DFT results

Within HSE06 hybrid DFT, Ta2GeSi3 (Cm) is found to have a calculated E_gap of 0.00 eV. As measured, TaGe0.5Si1.5 (alloy) has a band gap of 0 eV (metallic, no gap). Within PBEsol+SOC, Ta2Se3 (P21/m) (+2.4% biaxial strain in the (100) plane) is found to have a density of states within about 0.2 eV of the Fermi energy of 0.435 states/eV per atom.